DFT results

Mg5S3Se2 [Immm] by DFT-LDA (remark: doubtful: it includes the strain energy of another functional's geometry) => formation energy from the elements -1.39 eV atom⁻¹
CoIrNb [P63/mmc] by GGA-PBEsol => formation energy from the elements -0.42 eV atom⁻¹
ZrAl4GeSe10 [Amm2] by r²SCAN => formation energy from the elements -0.75 eV atom⁻¹
Pt7Nb [Fm-3m] by GGA-PBEsol => formation energy from the elements -0.30 eV atom⁻¹
Pb3In2S3Te3 [R3m] by r²SCAN+rVV10 => formation energy from the elements -0.49 eV atom⁻¹
HgP2 [R3m] by rSCAN (remark: doubtful: it includes the strain energy of another functional's geometry) => formation energy from the elements 0.03 eV atom⁻¹
ZnCdSr2O2S2 [P3m1] by r²SCAN => formation energy from the elements -1.99 eV atom⁻¹
Pt6CdAl [P4/mmm] by HSE (remark: doubtful: it includes the strain energy of another functional's geometry) => formation energy from the elements -0.56 eV atom⁻¹
Na2CO3 [P21/m] by DFT-LDA (remark: doubtful: it includes the strain energy of another functional's geometry) => formation energy from the elements -1.96 eV atom⁻¹; vs measured: Na2CO3 (C2/m): formation enthalpy -1.954 eV/atom (298 K)
AlPt6Y2 [C2/m] by DFT-LDA (remark: doubtful: it includes the strain energy of another functional's geometry) => formation energy from the elements -1.04 eV atom⁻¹
ZnSnMgSe3 [P3m1] by TM (remark: doubtful: the cell isn't fully relaxed) => formation energy from the elements -0.69 eV atom⁻¹
MgPd2 [Pnma] by r²SCAN => formation energy from the elements -0.59 eV atom⁻¹
La2PtSb2 [P63/mmc] by GGA-PBEsol => formation energy from the elements -1.20 eV atom⁻¹
Cs2SeCl2Br4 [I4/mmm] by HSE => formation energy from the elements -1.09 eV atom⁻¹
Ni2Pd9Te [P4/mmm] by SOGGA11 (remark: doubtful: it includes the strain energy of another functional's geometry) => formation energy from the elements -0.08 eV atom⁻¹
NbFeSr2O6 [C2/m] by DFT-LDA (remark: not the ground state; doubtful: it includes the strain energy of another functional's geometry) => formation energy from the elements -2.86 eV atom⁻¹
Al4Au2Sc3 [C2/m] by r²SCAN+SOC => formation energy from the elements -0.72 eV atom⁻¹
VNbZr2O8F2 [Cm] by HSE => formation energy from the elements -3.15 eV atom⁻¹
TaMo2CN2 [P3m1] by MS2 (remark: doubtful: it includes the strain energy of another functional's geometry) => formation energy from the elements -0.50 eV atom⁻¹
Ti2HfSSe5 [P3m1] by r²SCAN+D3(BJ) => formation energy from the elements -1.42 eV atom⁻¹
AlAu3 [I4/mmm] by GGA-PBEsol => formation energy from the elements -0.26 eV atom⁻¹
Al2LuYO6 [P4/mmm] by rSCAN (remark: doubtful: it includes the strain energy of another functional's geometry) => formation energy from the elements -3.55 eV atom⁻¹
Zn2Cu2Sr3As4 [P-3m1] by HSE (remark: doubtful: it includes the strain energy of another functional's geometry) => formation energy from the elements -0.88 eV atom⁻¹
GaAl4BAs6 [P3m1] by r²SCAN => formation energy from the elements -0.40 eV atom⁻¹